{"formula": "LuNi2Al3", "sg": "P6/mmm", "xc": "r2SCAN", "superconducting Tc (mu* = 0.10) [K]": 0.00, "superconducting Tc (mu* = 0.16) [K]": 0.00}
{"formula": "CaPd2P2 (calcium palladium phosphide)", "sg": "I4/mmm, tetragonal", "xc": "r2SCAN", "superconducting Tc (mu* = 0.10) [K]": 1.4, "superconducting Tc (mu* = 0.16) [K]": 0.37}